Calculated properties

[DFT-r2SCAN] Cl substituting for Si at the coincidence interface of B20 CoSi(001) with Ti-terminated TiN(111), solute on the most compressed Si site, one per 1.15 nm², 6:15 cell match, 0° rotation, TiN strain 1.5% and -2.4% (remark: not checked against measurements; an idealized interface, with no sites tried inside the TiN; may not be fully relaxed; the host has moments that may be an artifact; the interface was relaxed in a higher electronic state): segregation energy relative to a substitutional site in bulk CoSi (negative = favorable segregation) = -0.44 eV
[DFT-r2SCAN] Sb substituting for Si at the coincidence interface of B20 CoSi(001) with O-terminated α-quartz SiO2(0001), substituting on the most compressed Si site, one solute atom per 1.54 nm², matched at 8:7 surface cells, rotated by 0°, SiO2 strained by 2.9% and 1.8% (remark: not checked against measurements; an idealized interface, with no sites tried inside the SiO2; the partner has distorted; the host has moments that may be an artifact; the interface was relaxed in a higher electronic state): segregation energy relative to a substitutional site in bulk CoSi (negative = favorable segregation) = -0.48 eV